Calculations on the etch step (*O)3Si(OH) + HCl(g) → (*O)2SiCl(OH) + *OH (HCl breaking the Si-O back bond) on amorphous SiO2 with 4.1 OH per nm² (at a site where one Si atom starts bonded to O at 1.59, O at 1.61, O at 1.64, O at 1.65 Å, 1.45 nm² cell) with RPBE//r2SCAN+rVV10 (remark: r2SCAN+rVV10 missed its lab check on barriers; one patch of a glass that a learned potential made; one site of one small amorphous model; the surface is metastable, as it has a lower form) yield an activation barrier (from the adsorbed state) of 1.38 eV, a transition-state energy (relative to the separated reactants) of 1.21 eV and a reverse barrier of 0.19 eV.